Simulation summary

formula	symmetry	system	lab value	method	result
6H-SiC	-	(112̄0)-plane biaxial strain: +2.4%, cell clamped out of plane	unstrained SiC (6H, P63mc): electron mass 0.61 m_e	PBEsol	average electron effective mass 0.50 mₑ
zirconium niobium nitride ZrNb₂N₃	Immm, no. 71	-	-	PBE	unit-cell edge length a 3.144 Å; cell parameter along the b axis 4.470 Å; c 9.604 Å; ρ_calc 7.851 g/cm³; average nearest-neighbor distance 2.211 Å; smallest first-neighbour distance of nitrogen 2.202 Å